## WSiO5 (Cc)
r2SCAN+rVV10 results
V/N: 12.3 Å³ per atom

## YSiTe (P4/nmm)
r2SCAN+D4 results
calculated density: 5.53 g/cm3
Fermi-level density of states: 0.486 per eV per atom

## Ga2O3 (P-3m1)
r2SCAN+rVV10 results
magnetic moment per atom: 0.00 μ_B/atom

## Li2TiTeO6 (P-31c)
r2SCAN results
calculated density: 4.31 g/cm3
energy above the convex hull of competing phases: 45 meV per atom
atomisation energy per atom: 4.86 eV atom⁻¹

## defect complex in GaN formed by adding 1 F, 1 Mg and 2 H and removing 1 Ga and 1 N (q = +1, structure 239588)
r2SCAN results
energy relative to the starting structure: -0.10 eV

## SiO2: α-quartz with 1 O and 3 H added, and 1 Si removed, structure aca30b
PBEsol results
energy relative to the starting structure: -11.58 eV

## intermetallic RbLi2Bi (001) surface (Pmmn)
r2SCAN+rVV10 results
depth of the valence band maximum below the vacuum level in semilocal DFT: 2.24 eV
EA (semi-local DFT): 1.38 eV

## ZnTiN2 (Pmc21)
HSE06 results
calculated bandgap energy: 3.45 eV